Computed values

We ran r2SCAN on HSE06 geometries on N on O's site next to Ti on Hf's site in HfZrO4 (Pc) (polar orthorhombic phase, Hf and Zr in alternate (001) planes, charge 0, spin 1/2, on the O site with 2 Hf and 1 Zr at a mean 2.11 Å, about C1 symmetry, nucleus: N with 1 Ti at 1.94 Å, 1 Hf at 2.26 Å and 1 Zr at 2.29 Å, part of the defect and with the most spin) (remark: this charge is never the stable one) and found that its ¹⁴N nuclear quadrupole coupling constant is 5.37 MHz and its Voronoi spin population of the atom is 0.824 electrons.